Calculated properties

With r2SCAN, with independent particles, we obtain for cubic AlZr₄Se₈ (space group F4̄3m, No. 216) a film extinction coefficient at 248 nm of 1.61 and a thin-film refractive index (n) at λ = 248 nm of 3.13. Calculations on Sb16Te3 (space group R-3m) with r2SCAN+rVV10, with independent particles yield a film extinction coefficient at 248 nm of 1.92 and a thin-film refractive index (n) at λ = 248 nm of 1.09. Calculations on monoclinic MgZr₄N₅ (space group C2/m, No. 12) with r2SCAN, with independent particles yield a film extinction coefficient at 248 nm of 0.84 and a thin-film refractive index (n) at λ = 248 nm of 2.59. With r2SCAN, with independent particles, we obtain for CdI2-type titanium ditelluride a film extinction coefficient at 248 nm of 1.80 and a thin-film refractive index (n) at λ = 248 nm of 1.52. Calculations on ZnIn5 (space group I4/mcm) with r2SCAN, with independent particles yield a film extinction coefficient at 248 nm of 2.45 and a thin-film refractive index (n) at λ = 248 nm of 0.24. With r2SCAN+rVV10 with the gap of HSE06, with independent particles, we obtain for trigonal Pb₃Zn₃V₂TeO₁₄ (space group P321, No. 150) a film extinction coefficient at 248 nm of 0.42 and a thin-film refractive index (n) at λ = 248 nm of 2.78. Calculations on tetragonal SrIr₄B₄ (space group P4₂/n, No. 86) with r2SCAN, with independent particles yield a film extinction coefficient at 248 nm of 2.03 and a thin-film refractive index (n) at λ = 248 nm of 2.20. With r2SCAN, with independent particles, we obtain for HfRu3B (space group Pm-3m) a film extinction coefficient at 248 nm of 3.11 and a thin-film refractive index (n) at λ = 248 nm of 2.05. With r2SCAN, with independent particles, we obtain for tetragonal Ag₄Hg (space group I4/m, No. 87) a film extinction coefficient at 248 nm of 1.56 and a thin-film refractive index (n) at λ = 248 nm of 1.15. Calculations on rhombohedral Sc₃CrO₆ (space group R3̄, No. 148) with r2SCAN with the gap of HSE06, with independent particles yield a film extinction coefficient at 248 nm of 0.01 and a thin-film refractive index (n) at λ = 248 nm of 2.26. Calculations on Mg2CoGa3 (space group Cmcm) with r2SCAN, with independent particles yield a film extinction coefficient at 248 nm of 3.09 and a thin-film refractive index (n) at λ = 248 nm of 1.20. Calculations on Ga7Pb2 (space group P-31m) with r2SCAN, with independent particles yield a film extinction coefficient at 248 nm of 2.83 and a thin-film refractive index (n) at λ = 248 nm of 0.32.